Computed values

[RPBE on rescaled r2SCAN geometries] hexagonal ruthenium metal (P63/mmc, no. 194), interstitial N paired with Ta substituting for Ru, 4.29 Å pair in a 96-site cell, 1 host atom common to both first shells, N–Ru coordination number 6 (remark: not checked against measurements; may not be converged with the k-mesh): pair binding energy (positive when binding is favorable) = -0.019 eV